Calculated properties

At the optB88-vdW//r2SCAN+rVV10 level, the reaction Ru(tmm)(CO)3 → C7H5O3Ru* + H* (by C-H scission; Ru(tmm)(CO)3 = tricarbonyl(trimethylenemethane)ruthenium) at a full inhibitor layer of methanethiol (bound by MeSH → CH3S* + ½ H2; 6.3 per nm²), less one molecule per cell, on bare ruthenium(0001) (in-plane cell area 1.57 nm²) (remark: not checked against measurements; other bonds change too; the inhibitors move aside, over an unknown barrier) shows a reaction energy before product desorption, relative to the separated reactants of -0.20 eV.
According to r2SCAN+rVV10//rev-vdW-DF2, the decomposition of surface-bound SiCl₄ to surface-bound SiCl₃ and chlorine adatom on Mo(321) (remark: not checked against measurements) has a ΔrE for separately adsorbed species of -2.26 eV.
At the rev-vdW-DF2//r2SCAN+rVV10 level, the reaction [C4H10O3P]* + Ru(tmm)(CO)3 → [C4H10O3P]Ru(tmm)(CO)2* + CO (Ru(tmm)(CO)3 = tricarbonyl(trimethylenemethane)ruthenium) at a full inhibitor layer of butylphosphonic acid (bound by BuPO3H2 + OH* → PC4H10O3* + H2O; 3.4 per nm²) on amorphous SiO₂ with 4.1 OH/nm² (in-plane cell area 1.45 nm²) (remark: not checked against measurements; one patch of a glass that a learned potential made; the slab has a lower form) shows a reaction energy before product desorption, relative to the separated reactants of 0.79 eV and an E(separated products) − E(separated reactants) of 1.02 eV.